Calculations on Fe2Co2Ge (R-3m) with PBEsol yield a magnetization M of 1.47 μB per atom. Calculations on HfVZrCrN4 (Pmm2) with r2SCAN yield a magnetization M of 0.59 μB per atom.